With r2SCAN+SOC, we obtain for the (001) surface plane of In3Ag2Au5 (space group C2/c, No. 15) (film thickness 10.3 Å) an average DOS within approximately ±0.2 eV of the Fermi level of 0.300 states/eV per atom.

With PBEsol, we obtain for a thin film exposing the (110) face of CuNiCoTi (~8 Å thick, outermost Cu replaced by Mo) an average DOS within approximately ±0.2 eV of the Fermi level of 0.946 states/eV per atom.

With HSE06, we obtain for the (110) surface plane of ZnCoIr2 (space group P4mm, No. 99) (film thickness 3.8 Å) an average DOS within approximately ±0.2 eV of the Fermi level of 0.367 states/eV per atom, a spin polarisation near the Fermi level of -41.79 % and a highest spin moment of any atom of 1.995 Bohr magnetons.

Calculations on the (100) surface plane of Ni7As2Te (space group I4/mmm, No. 139) (film thickness 7.6 Å) with r2SCAN+rVV10 yield an average DOS within approximately ±0.2 eV of the Fermi level of 0.739 states/eV per atom.

With HISS, we obtain for the (110) surface plane of La4As2TeS (space group Imma, No. 74) (film thickness 6.1 Å) an average DOS within approximately ±0.2 eV of the Fermi level of 0.421 states/eV per atom.

With r²SCAN, we obtain for FeMnTa2 (space group Fm-3m, No. 225) an average DOS within approximately ±0.2 eV of the Fermi level of 0.617 states/eV per atom, an average v_F of 3.425 10⁵ m/s, a spin polarisation near the Fermi level of 64.01 % and a highest spin moment of any atom of 1.535 Bohr magnetons.

With HSE06, we obtain for the (001) surface of TaSi (space group P213) (10.0 Å film) an average DOS within approximately ±0.2 eV of the Fermi level of 0.263 states/eV per atom.

Calculations on the (10-10) surface plane of Cu2Au3Zr3 (space group P-62m, No. 189) (film thickness 11.9 Å) with SOGGA yield an average DOS within approximately ±0.2 eV of the Fermi level of 1.008 states/eV per atom.

Calculations on the (11-20) surface plane of Al7Ag (space group R-3m, No. 166) (film thickness 4.3 Å) with HSE06 yield an average DOS within approximately ±0.2 eV of the Fermi level of 0.338 states/eV per atom.

Calculations on Bi2AsTe (space group R-3m, No. 166) with HSE06 (remark: doubtful) yield an average DOS within approximately ±0.2 eV of the Fermi level of 0.567 states/eV per atom and an average v_F of 9.899 10⁵ m/s.

Calculations on the (100) surface plane of MoTi4 (space group I4/m, No. 87) (film thickness 10.7 Å) with HSE06 yield an average DOS within approximately ±0.2 eV of the Fermi level of 0.975 states/eV per atom.

With HISS, we obtain for a free-standing 2D crystal of NbS2 (space group R3m, No. 160) (1 layer thick) an average DOS within approximately ±0.2 eV of the Fermi level of 0.496 states/eV per atom.

With r²SCAN, we obtain for PdSc2Mg2 (space group I4/mmm, No. 139) an average DOS within approximately ±0.2 eV of the Fermi level of 0.539 states/eV per atom.

Calculations on MnIr5 (space group Cmmm) with r²SCAN yield an average DOS within approximately ±0.2 eV of the Fermi level of 0.784 states/eV per atom, a spin polarisation near the Fermi level of 29.31 % and a highest spin moment of any atom of 3.228 Bohr magnetons.

With HSE06, we obtain for the (100) surface plane of Ti5Si (space group Cmmm, No. 65) (film thickness 9.8 Å) an average DOS within approximately ±0.2 eV of the Fermi level of 0.832 states/eV per atom.

With r²SCAN, we obtain for the (110) surface of Mg5La2Y (space group I4/mmm) (10.3 Å film) an average DOS within approximately ±0.2 eV of the Fermi level of 0.770 states/eV per atom.